Calculated properties

Calculations on gaseous Sb(SiMe3)2 (name: bis(trimethylsilyl)antimony) with r2SCAN-D4//ωB97X-D3(BJ) (remark: not checked against measurements) yield a vertical ionization energy of 7.43 eV, a vertical electron affinity of 1.49 eV, an adiabatic electron affinity of 1.69 eV and an anion vertical detachment energy of 1.86 eV.

Calculations on gaseous RhCp(C2Me2) (name: (2-butyne)(cyclopentadienyl)rhodium) with ωB97M-V//ωB97X-D3(BJ) (remark: not checked against measurements) yield a vertical ionization energy of 7.69 eV, an adiabatic ionization energy of 6.92 eV, a vertical electron affinity of 0.28 eV, an adiabatic electron affinity of 0.70 eV and an anion vertical detachment energy of 0.93 eV.

Calculations on gaseous AlCl2(NSi2H6) (name: dichloro(disilylamido)aluminium) with PBE0-D3(BJ)//ωB97X-D3(BJ) yield a vertical ionization energy of 9.85 eV.

Calculations on gaseous Mg(O2CH) (name: (formato)magnesium) with r2SCAN-D4//ωB97X-D3(BJ) (remark: not checked against measurements) yield a vertical ionization energy of 7.17 eV, an adiabatic ionization energy of 7.04 eV, a vertical electron affinity of 0.74 eV, an adiabatic electron affinity of 0.88 eV and an anion vertical detachment energy of 1.06 eV.

With ωB97M-V//ωB97X-D3(BJ), we obtain for gaseous [InI3]2 (name: indium triiodide dimer) (remark: not checked against measurements) a vertical ionization energy of 9.21 eV, an adiabatic ionization energy (the cation is rearranged) of 8.48 eV and an adiabatic electron affinity of 2.77 eV.

With PBE0-D3(BJ)//ωB97X-D3(BJ), we obtain for gaseous Cu(NMe2)2 (name: bis(dimethylamido)copper) (remark: not checked against measurements; the double hybrid and the other functionals disagree) a vertical ionization energy of 6.55 eV, a vertical electron affinity of 1.02 eV and an adiabatic electron affinity of 1.32 eV.

With CCSD(T)//ωB97X-D3(BJ), we obtain for gaseous InBrI (name: bromoiodoindium) (remark: not checked against measurements) a vertical ionization energy of 8.30 eV, an adiabatic ionization energy of 7.58 eV and an adiabatic electron affinity of 3.34 eV.

With PBE0-D3(BJ)//ωB97X-D3(BJ), we obtain for gaseous BH2(NHMe) (name: (methylamino)borane) a vertical ionization energy of 10.17 eV.

With B2GP-PLYP-D3(BJ)//ωB97X-D3(BJ), we obtain for gaseous HOCO (name: hydroxyformyl radical) (remark: not checked against measurements) a vertical ionization energy of 10.08 eV, a vertical electron affinity of 0.84 eV and an anion vertical detachment energy of 1.99 eV.

Calculations on gaseous CuCp(CO) (name: carbonyl(cyclopentadienyl)copper) with r2SCAN-D4//ωB97X-D3(BJ) (remark: not checked against measurements) yield a vertical ionization energy of 8.05 eV and an adiabatic ionization energy of 7.96 eV.

Calculations on gaseous InMeCl2 (name: dichloro(methyl)indium) with ωB97M-V//ωB97X-D3(BJ) (remark: not checked against measurements) yield a vertical ionization energy of 10.79 eV, an adiabatic ionization energy of 9.89 eV, a vertical electron affinity of 0.17 eV, an adiabatic electron affinity of 1.60 eV and an anion vertical detachment energy of 2.63 eV.

With PBE0-D3(BJ)//ωB97X-D3(BJ), we obtain for gaseous SnMe3I (name: iodotrimethyltin) (remark: not checked against measurements) a vertical ionization energy of 8.77 eV, an adiabatic ionization energy of 8.55 eV and an adiabatic electron affinity of 0.54 eV.